DFT results

When K₃LuBr₆ (P2₁/c) is calculated with r2SCAN+rVV10, the volume is 34 Å³/atom.

When CeScN₂ (R3̄m) is calculated with r2SCAN meta-GGA, the volume is 14 Å³/atom.